| Compound | Symmetry | Case | experiment | Theory | Remark | Result |
|---|---|---|---|---|---|---|
| tantalum pentoxide | Cmmm, no. 65 | (110) face, 7.4 Å slab | - | PBE | - | mean nearest-neighbour distance 1.886 Å; slab thickness d between the centres of the outermost atoms 5.607 Å; shortest nearest-neighbor distance 1.833 Å |
| PtAuSn$_3$Ge$_5$ | P1, no. 1 | - | - | PET-OMat-S (machine-learned potential) | - | G$_{VRH}$ 20.53 GPa; Young's modulus E in the Hill approximation 55.42 GPa; highest Γ-point phonon frequency of the simulation cell 172.5 cm⁻¹; alloy formation enthalpy from the C222 parent compounds PtAuSn$_8$ and PtAuGe$_8$ 10.89 meV atom⁻¹ |
| cubic strontium titanate | - | nitrogen replacing oxygen ($\mathrm{N_{O}}$), 1 out of 24 | - | PBEsol+U | - | total spin moment m$_s$ of the cell 1 μ_B; highest spin moment of any atom 0.524 μ_B |
| zinc-blende MgSe | F-43m | - | MgSe (phase not stated): density = 4.21 g/cm³ | PBEsol | - | unit-cell edge length a 5.936 Å; mass per unit volume 3.279 g/cc; mean nearest-neighbour distance 2.571 Å; shortest nearest-neighbor distance 2.571 Å |
| tetragonal molybdenum monoboride | - | - | - | PBEsol | - | D(E) averaged from about 0.4 eV below to about 0.4 eV above E$_F$ 0.352 states/eV per atom |
| ThRu$_2$B$_2$ | Fddd, no. 70 | - | - | r2SCAN+D3(BJ) | - | D(E) averaged from about 0.4 eV below to about 0.4 eV above E$_F$ 0.319 states/eV per atom |
| hafnon (hafnium silicate) | - | (110) face, 11.7 Å slab | - | PBEsol | - | calculated minimum direct band gap 4.447 eV |
| Ru2PAs | Pmn21 | - | - | PET-MAD-S 1.6 (machine-learned potential) | - | lowest ω$_{opt}$(Γ) (< 0 if imaginary) 94.33 cm⁻¹ |
| Cd$_4$Hg$_2$S$_5$Te | P1, no. 1 | neutral sulfur vacancy defect ($\mathrm{Vac_{S}}$) (site 3 of 5), 24-site supercell | - | PBE | - | mean radial shift ⟨Δr⟩ of the defect's first neighbours (negative if inward) -0.118 Å; largest atomic shift in the host crystal 1.641 Å |
| TaMoS$_4$ | Pmmn, no. 59 | 2D sheet, 1-layer | - | PET-MAD-S 1.6 (machine-learned potential) | doubtful: it includes the strain energy of another functional's geometry | formation energy from the elements -1.11 eV per atom |
| TaWN$_2$ | Pmn2$_1$, no. 31 | (100) face, 6.1 Å slab | - | WC | doubtful: it includes the strain energy of another functional's geometry | E$_{surf}$ 1.27 J/m2 |
| RuNi | R$\bar{3}$m, no. 166 | - | - | rSCAN | - | D(E) averaged from about 0.4 eV below to about 0.4 eV above E$_F$ 1.332 states/eV per atom |